Computed values

r²SCAN+rVV10 predicts that the (310) surface of bcc Fe in Im-3m has an E_vac − EF of 4.09 eV. Experiment gives Fe (Im-3m) a work function of 4.5 eV (approximate value). r2SCAN predicts that the Co8Hf2NbSc(01-12) surface in R3m has a surface energy γ of 2.52 J m⁻². Boltzmann equation in PET-OMat, on a structure that the potential relaxed and DFT didn't predicts that Cr4Cu3LaO12 in Im-3 (temperature: 300) (remark: without scattering by spins) has a mean phonon thermal conductivity κph at room temperature from the Peierls-Boltzmann equation with a learned interatomic potential of 17.51 W/m-K, a phonon thermal conductivity in the direction of highest conductivity at room temperature from Boltzmann transport calculations with an ML potential of 17.51 W/m-K, a Boltzmann-transport lattice thermal conductivity κl along the poorest-conducting direction at room temperature from a machine-learned force field of 17.51 W/m-K, an anisotropy factor κ_lat(max)/κ_lat(min) at room temperature from the BTE with MLIP force constants of 1.00, an isotopically pure mean κL at room temperature (MLIP, BTE) of 17.64 W/m-K and an aa component of the lattice thermal conductivity tensor at room temperature (phonon Boltzmann equation, ML interatomic potential) of 17.51 W/m-K. PBEsol with the coupling to phonons gives CaBe2Ge2-type As2Ni2Sm a Sommerfeld constant γ of 5.49 mJ/(mol K²). HSE06 predicts that CaF6Ge in Fm-3m has a theoretical Eg of 8.79 eV. r2SCAN predicts that reedmergnerite (BNaO8Si3) has a modulus of elasticity in shear of 51 GPa and a Young modulus of 124 GPa. HSE06 predicts that HfO6PrSb in P312 (remark: 4f levels left out) has a theoretical smallest direct band-gap energy Eg,dir of 5.33 eV. r²SCAN+rVV10 predicts that AuKSe2 in P4/mbm has a bulk modulus of 28 GPa.